Simulation summary

## ScRh2Pt (P4/mmm, No. 123)
DFT (r2SCAN) results
shear modulus μ: 107 GPa
Young's modulus of elasticity: 275 GPa
Poisson's ratio σ: 0.28
density: 12.3 g/cm3
modulus of hydrostatic compression: 211 GPa
A^U: 0.47

## Zr2RhGe2 (P4/mbm)
DFT (r2SCAN) results
shear modulus μ: 90.3 GPa
Young's modulus of elasticity: 228 GPa
Poisson's ratio σ: 0.26
density: 8.16 g/cm3
modulus of hydrostatic compression: 160 GPa
A^U: 0.22

## NiMnO2F2 (P2/c, No. 13)
r2SCAN+U results
shear modulus μ: 76.7 GPa
Young's modulus of elasticity: 197 GPa
Poisson's ratio σ: 0.29
density: 5.03 g/cm3
modulus of hydrostatic compression: 153 GPa
A^U: 0.40

## TlYbSe2 (R-3m)
r2SCAN+rVV10 results
shear modulus μ: 24.4 GPa
Young's modulus of elasticity: 61.9 GPa
Poisson's ratio σ: 0.27
density: 8.05 g/cm3
modulus of hydrostatic compression: 44.3 GPa
A^U: 0.82